First-principles data

Si(111), with one OH on each top Si atom, reaction O-H* + MoO2Cl2 → O-MoO2Cl* + HCl (first ligand exchange), slab model with a 1.15 nm² lateral cell
functional: RPBE//r²SCAN+rVV10
remark: r2SCAN+rVV10 missed its lab check on barriers
E$_{a}$ from the adsorbed state: 0.83 eV
transition-state energy relative to the separated reactants: 1.07 eV
reverse reaction barrier relative to the adsorbed product state: 0.72 eV
effective energy barrier including the desorption step (largest climb from any state to any later state): 1.07 eV

α-cristobalite SiO$_{2}$(101) with 4.9 single Si-OH groups per nm², reaction O-H* + SiMe3(NMe2) + H2O → O-SiMe3* + HNMe2 + H2O (first ligand exchange), slab model with a 1.63 nm² lateral cell
functional: rev-vdW-DF2//r²SCAN+rVV10
remark: r2SCAN+rVV10 missed its lab check on barriers; a lower path may exist
activation energy referenced to an intermediate: 0.66 eV
transition-state energy relative to the separated reactants: -1.01 eV
reverse reaction barrier relative to the adsorbed product state: 0.85 eV
effective energy barrier including the desorption step (largest climb from any state to any later state): 0.95 eV